| compound | case | functional | remark | result |
|---|---|---|---|---|
| Si vacancy near the pseudomorphic Si0.5Ge0.5/Si(001) interface | 0.7 Å into the Si0.5Ge0.5 from interface 1, at a site bonded to 2 Ge + 2 Si | TASK | one site in one model; the same calculation in HSE06 missed its lab check | defect transition level (0/-1) above EV of Si0.5Ge0.5 0.13 eV; defect transition level (-1/-2) above EV of Si0.5Ge0.5 0.43 eV |
| anatase (titanium(IV) oxide) | yttrium substitutional on titanium | DD-RSH-CAM | this charge state isn't settled | nearest-neighbour Y–O distance, charge state 0 2.13 angstrom; distance of the Y atom from the lattice site, charge 0 0.04 angstrom; nearest-neighbour Y–O distance, charge state -1 2.13 angstrom; distance of the Y atom from the lattice site, charge -1 0.00 angstrom |